DFT results

r²SCAN with spin–orbit coupling predicts that C12H18O7 (P-1) has a valence spin splitting of 0.00 meV, a valence spin splitting coefficient α of 0.00 eV Å, a conduction spin splitting of 0.00 meV and a conduction spin splitting coefficient α of 0.00 eV Å.

r²SCAN+rVV10 gives monoclinic Sr2ZnInN (#11) an electrons per atom (filled shells, Zn 3d) of 9.9, a band centre from the Fermi level (filled shells, Zn 3d) of -7.32 eV, an electrons per atom (filled shells, In 5s) of 1.7, a band centre from the Fermi level (filled shells, In 5s) of -5.13 eV, an electrons per atom (filled shells, In 5p) of 2.9 and a band centre from the Fermi level (filled shells, In 5p) of -1.32 eV.

r²SCAN predicts that tetragonal NdCuAl3 (#107) has an absorption of a small sphere in water (400 to 700 nm) of 12 μm²/μm³ and an absorption of a small sphere in water (700 to 1350 nm) of 4.6 μm²/μm³.

HSE predicts that monoclinic Pb(BF4)Br (#12) has a calculated band gap of 4.71 eV.

r²SCAN predicts that monoclinic Ca2ScHfAs4 (#10) has a states at the Fermi level of 0.28 per eV per atom.

r²SCAN gives trigonal Rb3Na2MgF9 (#164) an energy of formation of -2.72 eV per atom.

r²SCAN+U gives Tb2Cu(SO4)2(TeO3)2 (P-1) a mean Bader charge (Tb) of 2.32 e, a mean Bader charge (Cu) of 1.27 e, a mean Bader charge (Te) of 2.43 e, a mean Bader charge (S) of 4.09 e and a mean Bader charge (O) of -1.35 e.

r²SCAN gives monoclinic V8C2N (#12) a mean interband ε2 from 800 to 2500 nm of 46.

r²SCAN predicts that monoclinic Y4FeAu (#15) has a largest spin moment within a sphere of 2.38 μB.

r²SCAN gives tetragonal MgRh5Ga4 (#123) a nearest neighbours (Rh–Ga) of 2.53 Å and a nearest neighbours (Mg–Rh) of 2.70 Å.

r²SCAN gives rhombohedral Dy2Fe17C3 (#166) a shear modulus of 82.2 GPa, a Young's modulus of 210 GPa, a Poisson ratio of 0.27, a density of 7.95 g/cm³, a hydrostatic bulk modulus of 154 GPa and a universal anisotropy index of 0.05.

r²SCAN gives tetragonal CoBe12 (#139) an absorption of a small sphere in water (400 to 700 nm) of 11 μm²/μm³ and an absorption of a small sphere in water (700 to 1350 nm) of 4.6 μm²/μm³.